crystal, space group, method, remark, formation energy referenced to the P-62m phases of Ti3Nb3GeSi2 and Ti3Ta3GeSi2 [meV per atom]
Nb2TaTi3GeSi2, "Amm2, No. 38", LDA+SOC, doubtful: it includes the strain energy of another functional's geometry, 0.195